Calculated properties

| Compound | Space group | Theory | Remark | Highest Γ-point phonon frequency [cm^-1] |
|---|---|---|---|---|
| ordered Ge$_{2.5}$Si$_{0.5}$N$_4$ | R$\bar{3}$m, no. 166 | PET-MAD-S 1.6+D3(BJ) (machine-learned potential) | without LO-TO splitting | 886 |
| molybdenum tin sulfide (Mo$_3$SnS$_8$) | P$\bar{6}$m2, no. 187 | GFN1-xTB (tight binding) | doubtful: it relaxed to a cell whose proportions differ from the given one's by over 8%; without LO-TO splitting | 401 |